Calculated properties

formula  symmetry  case  functional  remark  result
4H-SiC  -  Be_{Si}-Cl_{C} complex, ground-state configuration in each charge state  HSE06  not checked against measurements  lowest principal value of the elastic dipole tensor for q = -1, EF = E_VBM (positive = expansive) 10.5 eV; middle principal elastic dipole moment at charge -1, Fermi level at VBM (sign convention: positive expands the crystal) 13.6 eV; elastic dipole tensor, max. principal value (q = -1, EF at VBM, > 0 for expansion) 16.0 eV
monoclinic HfO2  P21/c  Mg on Hf's site next to Ti on Hf's site, in its lowest form at each charge  HSE06  not checked against measurements  lowest principal value of the elastic dipole tensor for q = -2, EF = E_VBM (positive = expansive) -10.8 eV; middle principal elastic dipole moment at charge -2, Fermi level at VBM (sign convention: positive expands the crystal) -5.7 eV; elastic dipole tensor, max. principal value (q = -2, EF at VBM, > 0 for expansion) 0.7 eV
wurtzite GaN  -  As_{N}-Fe_{Ga} complex, ground-state configuration in each charge state  DD-r2SCAN  not checked against measurements  lowest principal value of the elastic dipole tensor for q = -1, EF = E_VBM (positive = expansive) 23.5 eV; middle principal elastic dipole moment at charge -1, Fermi level at VBM (sign convention: positive expands the crystal) 24.3 eV; elastic dipole tensor, max. principal value (q = -1, EF at VBM, > 0 for expansion) 24.8 eV
corundum (Al2O3)  -  Ca_{Al}-F_{O} complex, ground-state configuration in each charge state  HSE06  not checked against measurements  minimum principal component of the elastic dipole tensor for q = 0 (positive = expansive) 15.5 eV; middle principal value of the elastic dipole tensor Pij at q = 0 (positive = expands the crystal) 21.1 eV; highest principal component of the elastic dipole tensor, P_max (charge state 0, positive for expansion of the host) 25.2 eV
MgO  Fm-3m  interstitial Zn, in the lowest form on its migration path  HSE06  not checked against measurements  minimum principal component of the elastic dipole tensor for q = 0 (positive = expansive) 26.5 eV; middle principal value of the elastic dipole tensor Pij at q = 0 (positive = expands the crystal) 26.5 eV; highest principal component of the elastic dipole tensor, P_max (charge state 0, positive for expansion of the host) 41.8 eV
HfZrO4  Pc, monoclinic  C_{O}-C_{O} complex, chemically ordered alloy, most stable configuration at every charge state  r2SCAN  not checked against measurements  lowest principal value of the elastic dipole tensor for q = -2, EF = E_VBM (positive = expansive) -0.4 eV; middle principal elastic dipole moment at charge -2, Fermi level at VBM (sign convention: positive expands the crystal) 8.5 eV; elastic dipole tensor, max. principal value (q = -2, EF at VBM, > 0 for expansion) 19.9 eV